Computed values

r2SCAN predicts that Cu$_{5}$AgAl$_{2}$ in Pbam has a mean atoms-in-molecules (AIM) basin volume for Cu of 13.8 Å³, a mean atoms-in-molecules (AIM) basin volume for Ag of 17.9 Å³ and a mean atoms-in-molecules (AIM) basin volume for Al of 8.1 Å³.

r2SCAN gives Y$_{2}$CuAu$_{4}$Al$_{3}$ in P$\bar{4}$m2 a mean atoms-in-molecules (AIM) basin volume for Y of 16.4 Å³, a mean atoms-in-molecules (AIM) basin volume for Cu of 14.6 Å³, a mean atoms-in-molecules (AIM) basin volume for Au of 30.0 Å³ and a mean atoms-in-molecules (AIM) basin volume for Al of 8.3 Å³.

r2SCAN+rVV10 predicts that Li$_{2}$CdGeBr$_{6}$ in R3 has a mean atoms-in-molecules (AIM) basin volume for Li of 3.9 Å³, a mean atoms-in-molecules (AIM) basin volume for Cd of 17.2 Å³, a mean atoms-in-molecules (AIM) basin volume for Ge of 17.7 Å³ and a mean atoms-in-molecules (AIM) basin volume for Br of 35.5 Å³.

r2SCAN gives Y$_{3}$Sc in P6$_{3}$/mmc a mean atoms-in-molecules (AIM) basin volume for Y of 29.4 Å³ and a mean atoms-in-molecules (AIM) basin volume for Sc of 36.0 Å³.

r2SCAN gives Fe$_{3}$Ni$_{2}$Pd in Cmmm a mean atoms-in-molecules (AIM) basin volume for Fe of 10.9 Å³, a mean atoms-in-molecules (AIM) basin volume for Ni of 11.8 Å³ and a mean atoms-in-molecules (AIM) basin volume for Pd of 15.9 Å³.

r2SCAN gives Y$_{3}$IrS$_{2}$ in I4/mmm a mean atoms-in-molecules (AIM) basin volume for Y of 15.1 Å³, a mean atoms-in-molecules (AIM) basin volume for Ir of 33.2 Å³ and a mean atoms-in-molecules (AIM) basin volume for S of 27.8 Å³.

r2SCAN predicts that Sr$_{4}$Ca$_{3}$Zn in P4/mmm has a mean atoms-in-molecules (AIM) basin volume for Sr of 31.0 Å³, a mean atoms-in-molecules (AIM) basin volume for Ca of 60.3 Å³ and a mean atoms-in-molecules (AIM) basin volume for Zn of 46.3 Å³.

r2SCAN gives Y$_{3}$C$_{2}$Bi in P6$_{3}$/mmc a mean atoms-in-molecules (AIM) basin volume for Y of 15.4 Å³, a mean atoms-in-molecules (AIM) basin volume for C of 20.4 Å³ and a mean atoms-in-molecules (AIM) basin volume for Bi of 39.4 Å³.